{"formula": "Lu₂PbI₂", "sg": "R3̄m", "case": "-1.5% (0001) biaxial strain", "xc": "rVV10", "density of states within about 0.2 eV of the Fermi level [states/eV per atom]": 0.202, "energy relative to the unstrained cell [meV/atom]": 3.303, "mean in-plane stress, positive in tension [GPa]": -0.922}
{"formula": "MnAu₄", "sg": "I4/m", "xc": "r2SCAN+SOC", "density of states within about 0.2 eV of the Fermi level [states/eV per atom]": 0.290, "largest spin moment on one atom [μB]": 4.212, "largest orbital moment on one atom, in size [μB]": 0.008, "lab value": "ordered moment = 4.15 μB (for Mn)"}
{"formula": "VP4", "sg": "C2/c", "xc": "LDA", "density of states within about 0.2 eV of the Fermi level [states/eV per atom]": 0.455}
{"formula": "SrEuPt2Ge6", "sg": "Amm2", "xc": "MS-PBEl", "density of states within about 0.2 eV of the Fermi level [states/eV per atom]": 0.497, "spin polarisation near the Fermi level [%]": 35.64, "largest spin moment on one atom [μB]": 6.538}
{"formula": "CaPtP", "sg": "P6₃/mmc", "xc": "mTASK", "density of states within about 0.2 eV of the Fermi level [states/eV per atom]": 0.403}
{"formula": "WRu₃Al₂", "sg": "P4/mmm", "case": "+2% biaxial strain parallel to (100), zero out-of-plane strain", "xc": "HSE06", "density of states within about 0.2 eV of the Fermi level [states/eV per atom]": 0.289, "mean in-plane stress, positive in tension [GPa]": 10.47}
{"formula": "TiPt₄Al", "sg": "Cmmm", "case": "+2% (001) biaxial strain", "xc": "GGA-PBEsol", "density of states within about 0.2 eV of the Fermi level [states/eV per atom]": 0.429, "energy relative to the unstrained cell [meV/atom]": 6.716, "mean in-plane stress, positive in tension [GPa]": 3.525}
{"formula": "BaIrRhO₆", "sg": "P312", "case": "+1% strain along [0001], no Poisson relaxation", "xc": "r²SCAN", "density of states within about 0.2 eV of the Fermi level [states/eV per atom]": 0.469, "energy relative to the unstrained cell [meV/atom]": 0.419, "uniaxial stress, positive in tension [GPa]": 0.937}
{"formula": "HfAg₂In", "sg": "Fm3̄m", "xc": "LDA+SOC", "density of states within about 0.2 eV of the Fermi level [states/eV per atom]": 0.374, "mean Fermi velocity [10⁵ m/s]": 6.695}
{"formula": "ZrPt₂S₂Te₄", "sg": "P3m1", "case": "+2.25% biaxial strain parallel to (0001), zero out-of-plane strain", "xc": "r2SCAN+rVV10", "density of states within about 0.2 eV of the Fermi level [states/eV per atom]": 0.430, "energy relative to the unstrained cell [meV/atom]": 12.10, "mean in-plane stress, positive in tension [GPa]": 3.408}
{"formula": "HfCu₃S₄", "sg": "P4̄3m", "case": "at the lattice parameters of HfAg₃S₄", "xc": "vdW-DF2", "density of states within about 0.2 eV of the Fermi level [states/eV per atom]": 1.091}
{"formula": "WMoIrCu", "sg": "Pmmm", "xc": "HSE06", "density of states within about 0.2 eV of the Fermi level [states/eV per atom]": 0.683, "mean Fermi velocity [10⁵ m/s]": 4.963}
{"formula": "Ca₂N₂F", "sg": "C2/c", "case": "-1% (001) biaxial strain", "xc": "GGA-PBEsol", "density of states within about 0.2 eV of the Fermi level [states/eV per atom]": 0.279, "energy relative to the unstrained cell [meV/atom]": 1.152, "mean in-plane stress, positive in tension [GPa]": -1.280}
{"formula": "TiMoS3Se", "sg": "P3m1", "case": "+0.75% uniaxial strain along [11-20]", "xc": "r2SCAN+rVV10", "density of states within about 0.2 eV of the Fermi level [states/eV per atom]": 0.358}
{"formula": "V4GaAlN2", "sg": "P-6m2", "xc": "HSE06", "density of states within about 0.2 eV of the Fermi level [states/eV per atom]": 0.459}
{"formula": "TiSiTa₂C₄", "sg": "P2/m", "xc": "r2SCAN+D3(BJ)+SOC", "density of states within about 0.2 eV of the Fermi level [states/eV per atom]": 0.304}
{"formula": "MgRuTe", "sg": "F-43m", "xc": "r²SCAN", "density of states within about 0.2 eV of the Fermi level [states/eV per atom]": 0.950, "mean Fermi velocity [10⁵ m/s]": 4.369, "Drude plasma energy (mean over directions) [eV]": 5.459, "resistivity times mean free path, ρλ (mean over directions) [10⁻¹⁶ Ω m²]": 8.708}
{"formula": "Hf₃Ru₂Ni", "sg": "P4/mmm", "xc": "WC", "density of states within about 0.2 eV of the Fermi level [states/eV per atom]": 0.692}
{"formula": "MoV₂S₆", "sg": "R3̄", "xc": "LDA", "density of states within about 0.2 eV of the Fermi level [states/eV per atom]": 0.625}
{"formula": "Mn₂FeNi", "sg": "Pmm2", "case": "at a pressure of 4 GPa", "xc": "AM05", "density of states within about 0.2 eV of the Fermi level [states/eV per atom]": 1.145, "mean Fermi velocity [10⁵ m/s]": 2.207}
{"formula": "SrHg₃Ga", "sg": "I4mm", "case": "+1.5% [100] uniaxial strain", "xc": "SG4", "density of states within about 0.2 eV of the Fermi level [states/eV per atom]": 0.422, "energy relative to the unstrained cell [meV/atom]": 0.724, "uniaxial stress, positive in tension [GPa]": 0.719}
{"formula": "ordered W₀.₅Mo₀.₅Ru₂Ag", "sg": "Amm2", "xc": "MS-PBEl", "density of states within about 0.2 eV of the Fermi level [states/eV per atom]": 0.937}
{"formula": "FeB-type TiSi", "case": "-1% (001) biaxial strain", "xc": "HSE06", "density of states within about 0.2 eV of the Fermi level [states/eV per atom]": 0.172}
{"formula": "Zr₂AgZn", "sg": "Pmm2", "xc": "HSE06", "density of states within about 0.2 eV of the Fermi level [states/eV per atom]": 0.645, "mean Fermi velocity [10⁵ m/s]": 4.412}
{"formula": "Pd₃Zn₂Al", "sg": "Cmmm", "case": "at the lattice parameters of Cu₃Zn₂Al", "xc": "r²SCAN", "density of states within about 0.2 eV of the Fermi level [states/eV per atom]": 0.346}
{"formula": "ZnIr₂Ga", "sg": "Fm3̄m", "xc": "MS2", "density of states within about 0.2 eV of the Fermi level [states/eV per atom]": 0.228, "mean Fermi velocity [10⁵ m/s]": 10.22}
{"formula": "CoGe₂", "sg": "Pnnm", "xc": "r²SCAN", "density of states within about 0.2 eV of the Fermi level [states/eV per atom]": 0.412, "Drude plasma energy (mean over directions) [eV]": 4.670, "resistivity times mean free path, ρλ (mean over directions) [10⁻¹⁶ Ω m²]": 13.37}
{"formula": "eta-AuSn₄", "sg": "Ccce", "case": "+1.6% [100] uniaxial strain", "xc": "rVV10", "density of states within about 0.2 eV of the Fermi level [states/eV per atom]": 0.469}
{"formula": "LuAu₂In₂", "sg": "I4/mmm", "case": "at the lattice parameters of LaAu₂In₂", "xc": "HSE06", "density of states within about 0.2 eV of the Fermi level [states/eV per atom]": 0.396}
{"formula": "RhTeS2", "sg": "C2/m", "case": "+2.4% biaxial strain in the (001) plane", "xc": "LDA", "density of states within about 0.2 eV of the Fermi level [states/eV per atom]": 0.336, "mean Fermi velocity [10⁵ m/s]": 5.523}
{"formula": "ordered YNiGe₀.₅Si₀.₅", "sg": "P6̄m2", "xc": "WC", "density of states within about 0.2 eV of the Fermi level [states/eV per atom]": 0.859}
{"formula": "Ir₂AgZn₃", "sg": "Cmmm", "xc": "HISS", "density of states within about 0.2 eV of the Fermi level [states/eV per atom]": 0.126}